Simulation summary

## Sr5AsP7 (space group Cm)
r2SCAN results
mean distance from the Sr site to its first shell of neighbours: 3.204 Å

## Sr3NF3 (space group P21/m, #11)
HSE06 results
mean distance from the Sr site to its first shell of neighbours: 2.583 Å